DFT results

Formula	Space group	Case	Functional	Remark	Result	measured
NbN	Fm-3m	same cell size and shape as HfN	PBEsol	doubtful	mean density of states in a window of roughly ±0.2 eV centred on E_F 0.491 states/eV per atom	-
CoPtPd2Si4	Pm	-	r2SCAN	-	mean density of states in a window of roughly ±0.2 eV centred on E_F 0.265 states/eV per atom	-
TaNbWMo	F-43m	+1.5% uniaxial deformation along [001]	MS1	-	mean density of states in a window of roughly ±0.2 eV centred on E_F 0.602 states/eV per atom; avg. Fermi velocity v_F 7.801 10⁵ m/s; ΔE vs. the undeformed cell 2.805 meV/atom; axial stress under uniaxial loading (tensile positive) 3.916 GPa	-
CoPt2Pd2	I4/mmm	at 10 GPa	PBEsol	-	mean density of states in a window of roughly ±0.2 eV centred on E_F 1.280 states/eV per atom; DOS spin polarization near E_F -12.28 %; highest spin moment of any atom 1.896 Bohr magnetons; magnetocrystalline anisotropy K per atom (K > 0 for an easy axis) 0.755 meV/atom; magneto-crystalline anisotropy energy (MAE) per volume (positive values favour an easy axis) 8.991 MJ/m³; orbital magnetic moment μ_L of the most magnetic species 0.053 Bohr magnetons	-
Sr2FeTaO6	P4/mmm	(001)-plane biaxial strain: +3%	LDA (VWN)	-	mean density of states in a window of roughly ±0.2 eV centred on E_F 0.312 states/eV per atom; DOS spin polarization near E_F -43.98 %; highest spin moment of any atom 3.170 Bohr magnetons	-
Co	Pm-3n	-	r²SCAN-L	-	mean density of states in a window of roughly ±0.2 eV centred on E_F 1.164 states/eV per atom; DOS spin polarization near E_F -79.03 %; highest spin moment of any atom 1.763 Bohr magnetons	Co (phase not stated): ordered moment 1.71 μB (for Co, spin moment, 3d plus 4s, neutron diffraction)
AlSb	R-3m	at 4 GPa	PBEsol	-	mean density of states in a window of roughly ±0.2 eV centred on E_F 0.503 states/eV per atom; avg. Fermi velocity v_F 14.07 10⁵ m/s	-
In2Ge	Fm-3m	-	PBEsol	doubtful	mean density of states in a window of roughly ±0.2 eV centred on E_F 0.233 states/eV per atom; avg. Fermi velocity v_F 9.095 10⁵ m/s	-